| Formula | Symmetry | System | Functional | Remark | Result |
|---|---|---|---|---|---|
| Cs2ThBr6 | Fm-3m | on the lattice of Cs2ThI6 | HSE06 | - | calculated Eg^dir 5.448 eV |
| RuSr2Se4 | I4/mmm, tetragonal | - | HSEsol | - | calculated band gap 0.00 eV |
| BiScNa2Se2S2 | P2/m, monoclinic | ε_biax = +1.5% in the (001) plane | HSE06 | - | d_max from Se to its first coordination shell 2.991 Å; out-of-plane strain normal to (001) -1.089 % |
| Be2Si2P3As | Pm, monoclinic | ordering with P1 symmetry, 50% of pairs unlike | PBEsol | - | energy relative to the C2 ordering 71.32 meV/atom |
| Al4AgCo2 | R-3m, rhombohedral | ISPIN = 1 | r2SCAN-L | doubtful: it includes the strain energy of another functional's geometry | energy relative to the ferromagnetically initialized state 161.9 meV per Co atom |
| WTiS3Se | P3m1, trigonal | - | sX-LDA | - | calculated band gap 0.00 eV |
| lithium orthoantimonate (Li3SbO4) | C2/m, monoclinic | - | PBEsol | - | formation enthalpy -1.93 eV atom⁻¹ |
| VKS2O8 | C2/m, monoclinic | - | PBEsol | - | average volume per atom 13.8 Å3/atom |
| CoRh2Mo | Cmcm, orthorhombic | - | r2SCAN | doubtful | reflectivity R(λ = 589 nm) 67.36 %; RI at 589 nm 5.185; extinction coefficient κ (λ = 589 nm) 5.028; RI at 193 nm 0.945; extinction coefficient κ (λ = 193 nm) 2.609 |
| GaAl3Ca2Se8 | Pm, monoclinic | - | vdW-DF-C09 | - | calculated Eg^dir 2.876 eV |
| Ti4Ru | R-3m | - | LDA | - | reflectivity R(λ = 589 nm) 58.99 %; RI at 589 nm 3.945; extinction coefficient κ (λ = 589 nm) 3.745; RI at 193 nm 0.933; extinction coefficient κ (λ = 193 nm) 2.318 |
| Al2B6N5P3 | P3m1, trigonal | uniaxial [1-100] strain of -2% | SevenNet-0 (machine-learned potential) | - | E(ε) − E(0) 1.842 meV/atom; σ (uniaxial, tension positive) -3.655 GPa |
| Pb3Mg2Se4Te | Imm2, orthorhombic | - | PBEsol | - | average volume per atom 34.6 Å3/atom |
| GaFeMn2 | P4/mmm, tetragonal | - | PBEsol | - | μ_orb of the most magnetic element 0.034 Bohr magnetons |
| ZnPt4Hf2Mg | R-3m, rhombohedral | uniaxial [0001] strain of +2.4%, laterally clamped | r2SCAN+SOC | - | calculated band gap 0.00 eV |
| Ni2PtCo2Mn3 | Fmm2, orthorhombic | ε_biax = -1.2% in the (001) plane | r2SCAN | doubtful: it relaxed to a cell whose proportions differ from the given one's by over 8% | D(E) averaged from about 0.4 eV below to about 0.4 eV above EF 0.632 states/eV per atom; maximum local spin moment 3.784 Bohr magnetons; E(ε) − E(0) 2.820 meV/atom; mean in-plane normal stress in the tension-positive convention -3.156 GPa |
| MnCo2B4 | Immm | spins 90° spiral | HSE06 | - | calculated band gap 0.00 eV |
| AuK2Rb2Br2Cl | P2/m, monoclinic | - | BEEF-vdW | - | formation enthalpy -1.61 eV atom⁻¹ |
| Cu2Ba2STeF2 | P4mm, tetragonal | - | HSE06 | - | a 4.260 Å; lattice parameter c 9.357 Å; density 5.862 g/cm^3; average nearest-neighbour interatomic distance 2.579 Å |
| Cu4Cr | I4/m, tetragonal | - | PBEsol+DMFT | - | long-time d-shell moment in the paramagnet (maximum over sites) 3.823 Bohr magnetons; max. d-shell μ_inst 3.987 Bohr magnetons |
| HfFr2Cl6 | P-3m1, trigonal | - | r2SCAN+rVV10 | - | calculated band gap 4.70 eV |
| Zr3B4 | Immm, orthorhombic | - | optB88-vdW | - | D(E) averaged from about 0.2 eV below to about 0.2 eV above EF 0.476 states/eV per atom |
| SnSi2 | Pmna, orthorhombic | uniaxial [010] strain of +1% | r2SCAN | - | d_max from Sn to its first coordination shell 2.815 Å; ⟨ε⊥⟩ -0.295 % |
| InScSe2 | P-3m1, trigonal | - | SG4 | - | formation enthalpy -1.12 eV atom⁻¹ |